Calculated properties

Compound, Symmetry, Method, Density [g/cm3], Energy relative to competing phases [meV atom⁻¹], Atomization energy per atom [eV atom⁻¹]
AuO, "C2/m, #12", DFT-r2SCAN, 11.08, 37, 3.17